DFT results

* Br atom loss from gaseous CrBr₃ to form CrBr₂: ωB97M-V//ωB97X-D3(BJ) (remark: not checked against measurements) D_0 2.06 eV
* gas-phase dissociation AlMe(Me-amd) → AlMe + Me-amd, Me-amd: N,N'-dimethylacetamidinato: B2GP-PLYP-D3(BJ)//ωB97X-D3(BJ) (remark: not checked against measurements) D_0 3.51 eV
* gas-phase dissociation GaMe(NH3) → GaMe + NH3: PBE0-D3(BJ)//ωB97X-D3(BJ) (remark: not checked against measurements) D_0 0.33 eV
* the gas-phase dissociation CoFCl2 → CoCl2 + F: r²SCAN-D4//ωB97X-D3(BJ) (remark: not checked against measurements) D_0 3.48 eV
* reaction AlCl(g) → Al(g) + Cl(g): B2GP-PLYP-D3(BJ)//ωB97X-D3(BJ) (remark: not checked against measurements) D_0 5.15 eV
* gas-phase dissociation HfCp(OMe) → Hf(OMe) + Cp: B2GP-PLYP-D3(BJ)//ωB97X-D3(BJ) (remark: not checked against measurements) D_0 4.40 eV
* H atom loss from gaseous (CH₂SiH₃)₂ to form SiH₃CH₂CH₂SiH₂, parent molecule: 1,4-disilabutane: B2GP-PLYP-D3(BJ)//ωB97X-D3(BJ) (remark: not checked against measurements) D_0 3.84 eV
* the gas-phase dissociation SnH2(NMe2)2 → SnH(NMe2)2 + H: ωB97M-V//ωB97X-D3(BJ) (remark: not checked against measurements) D_0 2.98 eV
* gas-phase dissociation SiH2(OiPr) → SiH(OiPr) + H: PBE0-D3(BJ)//ωB97X-D3(BJ) (remark: not checked against measurements) D_0 2.38 eV
* the gas-phase dissociation RuMe(CO) → Ru(CO) + CH3: B2GP-PLYP-D3(BJ)//ωB97X-D3(BJ) (remark: not checked against measurements) D_0 2.32 eV
* gas-phase dissociation Ni(MeCp)F → Ni(MeCp) + F: r²SCAN-D4//ωB97X-D3(BJ) (remark: not checked against measurements) D_0 5.60 eV
* gas-phase dissociation WEtF5 → WEtF4 + F: PBE0-D3(BJ)//ωB97X-D3(BJ) (remark: not checked against measurements) D_0 4.19 eV
* gas-phase dissociation MoCl(OEt) → MoCl + OEt: B2GP-PLYP-D3(BJ)//ωB97X-D3(BJ) (remark: not checked against measurements; a structure keeps a stray imaginary mode) D_0 3.69 eV
* O atom loss from gaseous SeOF to form SeF: r²SCAN-D4//ωB97X-D3(BJ) (remark: not checked against measurements) D_0 4.62 eV
* the gas-phase dissociation RuCl2(CO)2 → RuCl(CO)2 + Cl: PBE0-D3(BJ)//ωB97X-D3(BJ) (remark: not checked against measurements) D_0 2.83 eV
* Cl atom loss from gaseous WClBr₃ to form WBr₃: CCSD(T)//ωB97X-D3(BJ) (remark: not checked against measurements) D_0 3.80 eV